DFT results

Within PET-OMat-S (machine-learned potential), Se substituting for P in SrPd3P in Pm (1 in 6) is found to have a substitution energy E_sub of 0.78 eV.

intermetallic YNi4GaAl2 (10-10) in R-3m, rhombohedral (5.8 Å film) was studied in LDA (remark: doubtful: it includes the strain energy of another functional's geometry), where its specific surface energy equals 2.12 J/m².

The W_Nb defect in anti-NiAs-type niobium(III) nitride (1 in 18) was studied in r2SCAN, where its unit-cell edge length a equals 2.962 Å, its c lattice constant equals 5.590 Å, its mean dopant–neighbour distance over the 6 closest atoms equals 2.165 Å and its ΔV/V (per-atom volumes) equals -0.334 %.

Within PET-OMat-S (machine-learned potential), the Pt_Ni defect in intermetallic Fe4NiAl5 in P4/mmm, tetragonal (1 in 4) is found to have a substitution energy E_sub of -0.65 eV.

The neutral Vac_Zr defect (site 4 of 4) in HfZr4Se7Te3 in P3m1, trigonal (45-atom cell, from the pure elements) was studied in HSE06+D3(BJ) (remark: doubtful: it includes the strain energy of another functional's geometry), where its defect formation enthalpy ΔH_f equals 9.08 eV.

The (100) surface of YRhAu2 in I-4m2 (6.2 Å film) was studied in PBEsol, where its average DOS within approximately ±0.2 eV of the Fermi level equals 0.606 states/eV per atom.

The neutral Vac_Co defect in intermetallic CoPt4 in I4/mmm, tetragonal (25-atom cell, Co-rich) was studied in PET-OMat-S (machine-learned potential), where its defect formation enthalpy ΔH_f equals 1.39 eV.

Within BEEF-vdW, intermetallic In4Sn5 in I4/mmm, tetragonal (remark: doubtful) is found to have an average DOS within approximately ±0.4 eV of the Fermi level of 0.466 states/eV per atom.

Within HISS, intermetallic BaLa2Pt (11-20) in R-3m, rhombohedral (4.2 Å film) (remark: doubtful: it includes the strain energy of another functional's geometry) is found to have a specific surface energy of 0.66 J/m².

Within r²SCAN+SOC, intermetallic HfPd8Al2 (010) in Immm, orthorhombic (10.3 Å film) (remark: doubtful: it includes the strain energy of another functional's geometry) is found to have a specific surface energy of 1.93 J/m².

The Cu_Co defect in intermetallic V3Co in Pm-3n, cubic (1 in 8) was studied in BEEF-vdW, where its substitution energy E_sub equals 1.04 eV.

Zr4C3O in Cmmm was studied in BEEF-vdW, where its bulk modulus B equals 215 GPa.

The neutral Vac_W defect (next to 4 Mo and 4 Ta) in intermetallic TaW4Mo3 in Pmmm, orthorhombic (32-atom cell) was studied in r2SCAN, where its mean radial displacement of the defect's first coordination shell (positive outward) equals -0.038 Å and its largest displacement of a host atom equals 0.063 Å.

Within MACE-MPA-0+D3(BJ) (machine-learned potential), the neutral Vac_O defect (next to 4 La) in lanthanum iridium oxide (La6IrO12) in R-3, rhombohedral (38-atom cell, from the pure elements) is found to have a defect formation enthalpy ΔH_f of 2.47 eV.

Within HSE06, intermetallic Fe2Pd3Ni (100) in C2/m, monoclinic (11.8 Å film) (remark: doubtful: it includes the strain energy of another functional's geometry) is found to have a specific surface energy of 1.68 J/m².

barium strontium bismuth oxide (Ba2Sr4Bi3O2) in I4/mmm, tetragonal was studied in SCAN+rVV10 (remark: doubtful: it includes the strain energy of another functional's geometry), where its formation energy equals -1.75 eV per atom.

barium chromium nitride (Ba3CrN3) in P6_3/m, hexagonal was studied in r2SCAN, where its average DOS within approximately ±0.4 eV of the Fermi level equals 0.169 states/eV per atom.

Experimentally, bulk NiTi (martensite, P21/m) has a band gap of 0 eV (metallic, no gap). Within HSE12s, B19′ NiTi (001) (13.9 Å film) is found to have a theoretical band gap of 0.00 eV.

Within PET-OMat-S (machine-learned potential), the Ni_Mn defect in intermetallic MnAu7 in C2/m, monoclinic (1 in 4) is found to have a substitution energy E_sub of 0.65 eV.

Within HSE12s, the Ga_Si defect in calcium platinum silicide (Ca3Pt4Si2) in C2/m, monoclinic (1 in 6) is found to have an average DOS within approximately ±0.4 eV of the Fermi level of 0.381 states/eV per atom.

A (11-20) slab of cesium yttrium cadmium bromide (CsYCdBr6) in P312, trigonal (10.7 Å film) was studied in HSE06, where its EA equals 3.19 eV.

Within LDA, pyrite-type GeN2 (110) (9.9 Å film) (remark: doubtful: it includes the strain energy of another functional's geometry) is found to have a specific surface energy of 2.77 J/m².

barium phosphide (Ba2P) in Fd-3m, cubic was studied in PBEsol, where its average volume per atom equals 47.3 Å³/atom.

The neutral Vac_Ag defect in intermetallic Ag2Al3 in R-3m, rhombohedral (35-atom cell) was studied in r2SCAN, where its average DOS within approximately ±0.4 eV of the Fermi level equals 0.299 states/eV per atom.

The neutral Vac_C defect in ZrTiCSe in P6_3mc, hexagonal (32-atom cell) was studied in r2SCAN, where its mean radial displacement of the defect's first coordination shell (positive outward) equals 0.092 Å and its largest displacement of a host atom equals 0.137 Å.

Within HSE06, Ge substituting for Al in ScNiAl in P31m (1 in 9) is found to have an average DOS within approximately ±0.4 eV of the Fermi level of 0.499 states/eV per atom.

The neutral Ti_Na defect in sodium lanthanum titanate in R3, rhombohedral (40-atom cell, from the pure elements) was studied in r2SCAN, where its defect formation enthalpy ΔH_f equals 0.54 eV.

Within rigid-ion Morse (force field), titanium tin oxide (Ti3Sn5O16) in C2, monoclinic is found to have a polycrystalline shear wave velocity of 4.273 km/s and a Debye characteristic temperature from elastic data of 631.2 K.

Within rev-vdW-DF2, Ba2Ca2SbBiS (100) in I4mm, tetragonal (13.0 Å film) is found to have a workfunction of 2.97 eV.

Within r2SCAN, intermetallic Sc6Au5Ga (010) in Cmmm, orthorhombic (14.3 Å film) is found to have a specific surface energy of 1.17 J/m².

intermetallic PdAg4Sn (010) in C2/m, monoclinic (6.4 Å film) was studied in r²SCAN+SOC, where its workfunction equals 4.35 eV.

The Hf_V defect in tricalcium divanadate in C2/m, monoclinic (1 in 8) was studied in PBEsol+U, where its total magnetic moment per cell equals 1 μ_B and its maximum local spin moment equals 0.652 μ_B.